DFT results

At the ωB97M-V/SMD//B3LYP-D4 with no outer waters level, the aqueous conversion of [Ru(C2H8N2)(H2O)4]³⁺ (octahedral, doublet, ligand bound by 2 amine N) to [Ru(C2H9N2)(OH)(H2O)4]³⁺ (octahedral, doublet, ligand bound by 1 amine N, protonated at amine N) (balanced by liquid water; ligand, in any protonation state: ethylenediamine) (remark: not checked against measurements) shows a standard Gibbs free energy change at 25 °C of 31.2 kJ mol⁻¹. At the ωB97M-V/SMD//B3LYP-D4 with no outer waters level, the aqueous conversion of [Fe(HP2O7)(OH)(H2O)3]⁻ (octahedral, sextet, ligand bound by 2 phosphoryl O, protonated at phosphoryl O) to [Fe(P2O7)(H2O)4]⁻ (octahedral, sextet, ligand bound by 2 phosphoryl O) (balanced by liquid water; ligand, in any protonation state: pyrophosphate) (remark: not checked against measurements) shows a standard Gibbs free energy change at 25 °C of 6.7 kJ mol⁻¹. According to ωB97M-V/SMD//B3LYP-D4 with 12 explicit outer waters and a learned potential's vibrations, the aqueous conversion of [Co(C2H3O2)2(H2O)4] (octahedral, quartet, ligand bound by 2 carboxyl O) to [Co(C2H3O2)2(H2O)3] (octahedral, quartet, ligand bound by 3 carboxyl O) (balanced by liquid water; ligand, in any protonation state: acetate) (remark: not checked against measurements; unsure by about 10 kJ/mol) has a standard Gibbs free energy change at 25 °C of 5.0 kJ mol⁻¹. According to PBE0-D3(BJ)/SMD//B3LYP-D4 with no outer waters, the aqueous conversion of [Pb(C6H4N3)(H2O)5]⁺ (roughly pentagonal pyramidal, singlet, ligand bound by 1 ring N) to [Pb(C6H4N3)(H2O)3]⁺ (seesaw, singlet, ligand bound by 1 ring N) (balanced by liquid water; ligand, in any protonation state: benzotriazole) (remark: not checked against measurements) has a standard Gibbs free energy change at 25 °C of -17.2 kJ mol⁻¹. At the LC-ωPBE-D3(BJ)/SMD//B3LYP-D4 with no outer waters level, the aqueous conversion of [Pt(C6H5N3)(OH)(H2O)2]⁺ (square planar, singlet, ligand bound by 1 ring N, protonated at ring N) to [Pt(C6H4N3)(H2O)3]⁺ (square planar, singlet, ligand bound by 1 ring N) (balanced by liquid water; ligand, in any protonation state: benzotriazole) (remark: not checked against measurements) shows a standard Gibbs free energy change at 25 °C of 15.4 kJ mol⁻¹. According to ωB97M-V/SMD//B3LYP-D4 with no outer waters, the aqueous conversion of [FeCl2(OH)(H2O)2] (distorted trigonal bipyramidal, sextet) to [FeCl2(OH)(H2O)] (tetrahedral, sextet) (liquid water as the balancing species) (remark: not checked against measurements) has a standard Gibbs free energy change at 25 °C of 1.9 kJ mol⁻¹. At the PBE0-D3(BJ)/SMD//B3LYP-D4 with no outer waters level, the aqueous conversion of [GaF5]²⁻ (trigonal bipyramidal, singlet) to [GaF5(H2O)]²⁻ (octahedral, singlet) (liquid water as the balancing species) (remark: not checked against measurements) shows a standard Gibbs free energy change at 25 °C of 17.2 kJ mol⁻¹. According to ωB97M-V/SMD//B3LYP-D4 with 12 explicit outer waters and a learned potential's vibrations, the aqueous conversion of [Hf(C4H4O6)(H2O)6]²⁺ (square antiprismatic, singlet, ligand bound by 1 alcohol O and 1 carboxyl O, protonated at alcohol O and carboxyl O) to [Hf(C4H5O6)(OH)(H2O)6]²⁺ (dodecahedral, singlet, ligand bound by 1 carboxyl O, protonated at alcohol O ×2 and carboxyl O) (balanced by liquid water; ligand, in any protonation state: L-tartrate) (remark: not checked against measurements; unsure by about 10 kJ/mol) has a standard Gibbs free energy change at 25 °C of 39.0 kJ mol⁻¹. At the PBE0-D3(BJ)/SMD//B3LYP-D4 with no outer waters level, the aqueous conversion of [Cr(OH)4(H2O)2]⁻ (octahedral, quartet) to [Cr(OH)4(H2O)]⁻ (square pyramidal, quartet) (liquid water as the balancing species) (remark: not checked against measurements) shows a standard Gibbs free energy change at 25 °C of 14.6 kJ mol⁻¹. At the PBE0-D3(BJ)/SMD//B3LYP-D4 with no outer waters level, the aqueous conversion of [WO3(C6H4O2)(H2O)]²⁻ (distorted octahedral, singlet, ligand bound by 2 phenolic O) to [WO3(C6H4O2)]²⁻ (trigonal bipyramidal, singlet, ligand bound by 2 phenolic O) (balanced by liquid water; ligand, in any protonation state: catecholate) (remark: not checked against measurements) shows a standard Gibbs free energy change at 25 °C of -13.8 kJ mol⁻¹. At the ωB97M-V/SMD//B3LYP-D4 with no outer waters level, the aqueous conversion of [Zn(HPO4)(H2O)5] (octahedral, singlet, ligand bound by 1 phosphoryl O, protonated at phosphoryl O) to [Zn(HPO4)(H2O)4] (trigonal bipyramidal, singlet, ligand bound by 1 phosphoryl O, protonated at phosphoryl O) (balanced by liquid water; ligand, in any protonation state: phosphate) (remark: not checked against measurements) shows a standard Gibbs free energy change at 25 °C of 8.4 kJ mol⁻¹. At the r2SCAN-D4/SMD//B3LYP-D4 with no outer waters level, the aqueous conversion of [Ge(C2H4NO2)(OH)3(H2O)] (distorted octahedral, singlet, ligand bound by 1 amine N and 1 carboxyl O) to [Ge(C2H5NO2)(OH)4] (trigonal bipyramidal, singlet, ligand bound by 1 carboxyl O, protonated at amine N) (balanced by liquid water; ligand, in any protonation state: glycinate) (remark: not checked against measurements) shows a standard Gibbs free energy change at 25 °C of 1.0 kJ mol⁻¹. According to LC-ωPBE-D3(BJ)/SMD//B3LYP-D4 with no outer waters, the aqueous conversion of [CoCl4(H2O)2]⁻ (octahedral, singlet) to [CoCl4]⁻ (tetrahedral, quintet) (liquid water as the balancing species) (remark: not checked against measurements; a closed shell was kept, though an open one is lower; a structure keeps a stray imaginary mode) has a standard Gibbs free energy change at 25 °C of -43.7 kJ mol⁻¹. According to ωB97M-V/SMD//B3LYP-D4 with no outer waters, the aqueous conversion of [Bi(C3H4N2)(H2O)7]³⁺ (dodecahedral, singlet, ligand bound by 1 ring N, protonated at ring N) to [Bi(C3H4N2)(H2O)6]³⁺ (pentagonal bipyramidal, singlet, ligand bound by 1 ring N, protonated at ring N) (balanced by liquid water; ligand, in any protonation state: pyrazole) (remark: not checked against measurements) has a standard Gibbs free energy change at 25 °C of 11.0 kJ mol⁻¹. At the ωB97M-V/SMD//B3LYP-D4 with 12 explicit outer waters and a learned potential's vibrations level, the aqueous conversion of [Zn(C6H6O7)(H2O)3] (octahedral, singlet, ligand bound by 1 alcohol OH and 2 carboxyl O, protonated at carboxyl O and coordinated alcohol O) to [Zn(C6H6O7)(H2O)5] (octahedral, singlet, ligand bound by 1 carboxyl O, protonated at alcohol O and carboxyl O) (balanced by liquid water; ligand, in any protonation state: citrate) (remark: not checked against measurements; unsure by about 10 kJ/mol) shows a standard Gibbs free energy change at 25 °C of 26.0 kJ mol⁻¹. At the PBE0-D3(BJ)/SMD//B3LYP-D4 with no outer waters level, the aqueous conversion of [Ti(C2O4)(OH)2(H2O)2] (distorted octahedral, singlet, ligand bound by 2 carboxyl O) to [Ti(C2O4)(OH)2(H2O)] (trigonal bipyramidal, singlet, ligand bound by 2 carboxyl O) (balanced by liquid water; ligand, in any protonation state: oxalate) (remark: not checked against measurements) shows a standard Gibbs free energy change at 25 °C of 11.5 kJ mol⁻¹. According to PBE0-D3(BJ)/SMD//B3LYP-D4 with no outer waters, the aqueous conversion of [Al(C2H5O7P2)(H2O)4] (octahedral, singlet, ligand bound by 2 phosphoryl O, protonated at alcohol O and phosphoryl O) to [Al(C2H6O7P2)(OH)(H2O)3] (octahedral, singlet, ligand bound by 2 phosphoryl O, protonated at alcohol O and phosphoryl O ×2) (balanced by liquid water; ligand, in any protonation state: 1-hydroxyethane-1,1-diphosphonate) (remark: not checked against measurements) has a standard Gibbs free energy change at 25 °C of 5.8 kJ mol⁻¹. According to PBE0-D3(BJ)/SMD//B3LYP-D4 with no outer waters, the aqueous conversion of [Fe(NO3)3(H2O)2] (pentagonal bipyramidal, sextet, ligand bound by 5 O) to [Fe(NO3)3(H2O)2] (dodecahedral, sextet, ligand bound by 6 O) (ligand, in any protonation state: nitrate) (remark: not checked against measurements) has a standard Gibbs free energy change at 25 °C of 6.4 kJ mol⁻¹. According to ωB97M-V/SMD//B3LYP-D4 with no outer waters, the aqueous conversion of [Ce(SO4)2(H2O)6]⁻ (tricapped trigonal prismatic, doublet, ligand bound by 3 sulfuryl O) to [Ce(SO4)2(H2O)5]⁻ (capped square antiprismatic, doublet, ligand bound by 4 sulfuryl O) (balanced by liquid water; ligand, in any protonation state: sulfate) (remark: not checked against measurements) has a standard Gibbs free energy change at 25 °C of -6.5 kJ mol⁻¹. At the ωB97M-V/SMD//B3LYP-D4 with no outer waters level, the aqueous conversion of [Ca(C6H5O7)(H2O)5]⁻ (dodecahedral, singlet, ligand bound by 1 alcohol OH and 2 carboxyl O, protonated at coordinated alcohol O) to [Ca(C6H5O7)(H2O)4]⁻ (capped octahedral, singlet, ligand bound by 1 alcohol OH and 2 carboxyl O, protonated at coordinated alcohol O) (balanced by liquid water; ligand, in any protonation state: citrate) (remark: not checked against measurements) shows a standard Gibbs free energy change at 25 °C of -2.2 kJ mol⁻¹. At the ωB97M-V/SMD//B3LYP-D4 with 12 explicit outer waters and a learned potential's vibrations level, the aqueous conversion of [TiO(HPO4)(H2O)4] (octahedral, singlet, ligand bound by 1 phosphoryl O, protonated at phosphoryl O) to [Ti(H2PO4)(OH)3(H2O)2] (octahedral, singlet, ligand bound by 1 phosphoryl O, protonated at phosphoryl O ×2) (balanced by liquid water; ligand, in any protonation state: phosphate) (remark: not checked against measurements; unsure by about 10 kJ/mol) shows a standard Gibbs free energy change at 25 °C of 15.0 kJ mol⁻¹. At the ωB97M-V/SMD//B3LYP-D4 with 12 explicit outer waters and a learned potential's vibrations level, the aqueous conversion of [Pt(C2H7NO)(H2O)2]²⁺ (square planar, singlet, ligand bound by 1 alcohol OH and 1 amine N, protonated at coordinated alcohol O) to [Pt(C2H7NO)(H2O)3]²⁺ (square planar, singlet, ligand bound by 1 amine N, protonated at alcohol O) (balanced by liquid water; ligand, in any protonation state: ethanolamine) (remark: not checked against measurements; unsure by about 10 kJ/mol) shows a standard Gibbs free energy change at 25 °C of 15.0 kJ mol⁻¹. At the r2SCAN-D4/SMD//B3LYP-D4 with no outer waters level, the aqueous conversion of [Zr(H3SiO4)(OH)3(H2O)2] (distorted octahedral, singlet, ligand bound by 1 O, protonated at O ×3) to [Zr(H3SiO4)(OH)3(H2O)3] (capped trigonal prismatic, singlet, ligand bound by 1 O, protonated at O ×3) (balanced by liquid water; ligand, in any protonation state: silicate) (remark: not checked against measurements) shows a standard Gibbs free energy change at 25 °C of 38.2 kJ mol⁻¹. At the LC-ωPBE-D3(BJ)/SMD//B3LYP-D4 with no outer waters level, the aqueous conversion of [Ce(H2O)8]³⁺ (square antiprismatic, doublet) to [Ce(H2O)9]³⁺ (tricapped trigonal prismatic, doublet) (liquid water as the balancing species) (remark: not checked against measurements) shows a standard Gibbs free energy change at 25 °C of 4.5 kJ mol⁻¹. At the LC-ωPBE-D3(BJ)/SMD//B3LYP-D4 with no outer waters level, the aqueous conversion of [Co(NO3)(H2O)5]²⁺ (octahedral, singlet, ligand bound by 1 O) to [Co(NO3)(H2O)5]²⁺ (pentagonal bipyramidal, quintet, ligand bound by 2 O) (ligand, in any protonation state: nitrate) (remark: not checked against measurements) shows a standard Gibbs free energy change at 25 °C of 45.4 kJ mol⁻¹. According to ωB97M-V/SMD//B3LYP-D4 with no outer waters, the [Zn(OH)(H₂O)₅]⁺(aq) → [Zn(OH)(H₂O)₄]⁺(aq) step (octahedral → TBP, both in the singlet state) (liquid water as the balancing species) (remark: not checked against measurements) has a standard Gibbs free energy change at 25 °C of -2.3 kJ mol⁻¹. At the PBE0-D3(BJ)/SMD//B3LYP-D4 with no outer waters level, the aqueous conversion of [TaO(C2H4NO2)2(OH)(H2O)] (distorted pentagonal bipyramidal, singlet, ligand bound by 2 amine N and 2 carboxyl O) to [TaO(C2H4NO2)(C2H5NO2)(OH)2] (octahedral, singlet, ligand bound by 1 amine N and 2 carboxyl O, protonated at amine N) (balanced by liquid water; ligand, in any protonation state: glycinate) (remark: not checked against measurements) shows a standard Gibbs free energy change at 25 °C of 4.0 kJ mol⁻¹. At the ωB97M-V/SMD//B3LYP-D4 with 12 explicit outer waters and a learned potential's vibrations level, the aqueous conversion of [TaO(NH3)(OH)3(H2O)] (octahedral, singlet) to [Ta(NH3)(OH)5] (octahedral, singlet) (liquid water as the balancing species) (remark: not checked against measurements; unsure by about 10 kJ/mol) shows a standard Gibbs free energy change at 25 °C of 11.0 kJ mol⁻¹. At the LC-ωPBE-D3(BJ)/SMD//B3LYP-D4 with no outer waters level, the aqueous conversion of [NbO(O2)2(H2O)2]⁻ (roughly pentagonal bipyramidal, singlet, ligand bound by 4 O) to [Nb(O2)2(OH)2]⁻ (pentagonal pyramidal, singlet, ligand bound by 4 O) (balanced by liquid water; ligand, in any protonation state: peroxide) (remark: not checked against measurements) shows a standard Gibbs free energy change at 25 °C of -11.7 kJ mol⁻¹. At the PBE0-D3(BJ)/SMD//B3LYP-D4 with no outer waters level, the aqueous conversion of [Ge(C2H2O3)(OH)2(H2O)] (trigonal bipyramidal, singlet, ligand bound by 1 alcohol O and 1 carboxyl O) to [Ge(C2H3O3)(OH)3] (tetrahedral, singlet, ligand bound by 1 alcohol O, protonated at carboxyl O) (balanced by liquid water; ligand, in any protonation state: glycolate) (remark: not checked against measurements) shows a standard Gibbs free energy change at 25 °C of 7.7 kJ mol⁻¹. According to LC-ωPBE-D3(BJ)/SMD//B3LYP-D4 with no outer waters, the aqueous conversion of [CoCl4(OH)]²⁻ (trigonal bipyramidal, quintet) to [CoCl4(OH)(H2O)]²⁻ (octahedral, quintet) (balanced by liquid water) (remark: not checked against measurements) has a standard Gibbs free energy change at 25 °C of 29.9 kJ mol⁻¹. According to ωB97M-V/SMD//B3LYP-D4 with 12 explicit outer waters and a learned potential's vibrations, the aqueous conversion of [Hf(C3H6NO2)(OH)3(H2O)] (octahedral, singlet, ligand bound by 1 amine N and 1 carboxyl O) to [Hf(C3H7NO2)(OH)4(H2O)] (octahedral, singlet, ligand bound by 1 carboxyl O, protonated at amine N) (balanced by liquid water; ligand, in any protonation state: L-alaninate) (remark: not checked against measurements; unsure by about 10 kJ/mol) has a standard Gibbs free energy change at 25 °C of 3.0 kJ mol⁻¹.